DFT results

Compound & Space group & Case & Method & Density of states within about 0.4 eV of the Fermi energy [states/eV per atom] \\
\hline
YTiCu$_6$ & No. 25 & - & GGA-PBEsol & 0.576 \\
InB$_3$P$_2$As$_2$ & No. 38 & neutral missing As atom ($\mathrm{v_{As}}$), 72-atom cell & r2SCAN+D3(BJ)-ATM+SOC & 0.121 \\
Zr$_2$WTi$_2$C$_5$ & No. 160 & P incorporated on the C sublattice ($\mathrm{P_{C}}$) (next to 3 Ti and 3 W), 1 in 20 & HSE & 0.144 \\
Ir$_2$Ga & No. 10 & neutral missing Ir atom ($\mathrm{v_{Ir}}$) (next to 2 Ga and 10 Ir), 24-atom cell & GGA-PBEsol & 0.630 \\
Sc5Sb4Se & Immm & neutral Sb interstitial, 30-atom cell & GGA-PBEsol & 0.327 \\
PdAuBi$_4$ & No. 14 & - & vdW-DF2 & 0.491 \\
Al2AsSb & Amm2 & - & GGA-PBEsol & 0.334 \\
Ti2SiAs3 & P-4m2 & - & mBEEF & 0.324 \\